First-principles data

Crystal; Symmetry; Case; Functional; Remark; Vacuum work function [eV]
orthorhombic Cu5Sn (100) surface; #65; 5.7 Å film; HSE06; -; 4.5
orthorhombic Mg4La2NiAu (010) surface; #38; 11.0 Å film; r²SCAN; -; 3.2
monoclinic VHf2NbC4 (010) surface; #12; 7.9 Å film; GAM; -; 3.5
TiCoGa2; -; (001) film, about 9 Å thick (on the ordered crystal's own axes), with Al for the outermost Ga; rMS-RPBEl; -; 3.9
TiNi8; I4/mmm; (100) surface, 3.7 Å film; r²SCAN; -; 4.4
cubic CuZnBi (110) surface; #216; 8.7 Å film; PBEsol; -; 3.8
trigonal SrCaAu2Zn2 (11-20) surface; #164; 4.5 Å film; LDA; -; 2.4
hexagonal Ti3Co2Ga3 (10-10) surface; #189; 11.4 Å film; r²SCAN; -; 4.1
YFe4Ge2; -; (100) film, about 7 Å thick, with Si for the outermost Ge; r²SCAN; doubtful; 4.5
tetragonal ScRhPtIn (100) surface; #119; 8.5 Å film; HSE06; -; 4.0
Nb2PtAl3; P63/mmc; (10-10) surface, 4.5 Å film; PBEsol; -; 4.2
tetragonal TiCo2Al2 (100) surface; #107; 11.2 Å film; PBEsol; -; 3.9
Zr2PdAl; -; (110) film, about 11 Å thick, with In for the outermost Al; HSE06; -; 4.0
SrLa4Te5; I4/mmm; (100) surface, 6.8 Å film; HSEsol; -; 2.7
orthorhombic BaAg5Zn2 (100) surface; #71; 10.4 Å film; PBEsol; -; 3.5
trigonal Mg3IrCu2 (10-10) surface; #164; 11.4 Å film; r²SCAN; -; 3.8
Hf6Zr2Ti2Se19Cl; -; sheet; PBEsol; -; 5.1
tetragonal Ti8In (100) surface; #139; 13.3 Å film; PBEsol; -; 3.4
tetragonal IrRh2Zn (100) surface; #119; 5.7 Å film; TM; -; 5.0
tetragonal LaNiGe (100) surface; #129; 10.5 Å film; mBEEF; -; 2.9
cubic Y3Al (111) surface; #221; 10.9 Å film; optPBE-vdW; -; 3.6
tetragonal Sn4PSe3 (100) surface; #139; 5.8 Å film; HISS; -; 4.7
tetragonal Hf2Au3 (110) surface; #139; 4.9 Å film; HISS; -; 4.4
tetragonal LaNiGe3 (100) surface; #107; 4.4 Å film; HSE06; -; 4.3